Computed values

ordered In<sub>0.5</sub>Ga<sub>0.375</sub>Al<sub>0.125</sub>As (Pm), neutral V<sub>Ga</sub> defect (site 1 of 3), 32-atom supercell, referenced to the pure elements by SOGGA (remark: doubtful: it includes the strain energy of another functional's geometry) -> formation energy 3.17 eV
Cu<sub>3</sub>BiSe<sub>4</sub> (Pmn2<sub>1</sub>) by r2SCAN -> density of states within about 0.4 eV of the Fermi level 0.618 states/eV per atom
La2FeZnO6 (R-3), Sr substituting for La, 1 in 8 by HSE06 (remark: doubtful: the cells may differ in a second way, such as a distortion that only some of them made, so their differences needn't come from the stated change) -> density of states within about 0.4 eV of the Fermi level 0.004 states/eV per atom
Ba<sub>2</sub>CoB<sub>2</sub>O<sub>6</sub>(100) slab (C2/m), slab thickness = 8.3 Å by r2SCAN (remark: not the ground state) -> ionization energy 3.16 eV